When Ge3SnO8 (Pmmm) is calculated with DFT-r2SCAN (remark: without LO-TO splitting), the top zone-centre optical mode is 873 1/cm.

When ordered Cd0.5Zn0.5Se0.5Te0.5 (P3m1, No. 156) is calculated with DFT-HSE06, the lattice parameter a is 4.331 angstrom, the length of lattice vector c is 14.28 angstrom, the volumetric mass density is 5.501 g/cm³, the average nearest-neighbour interatomic distance is 2.593 angstrom, the d_min(Se–first shell) is 2.467 angstrom and the maximum distance from Se to its first-shell neighbors is 2.658 angstrom.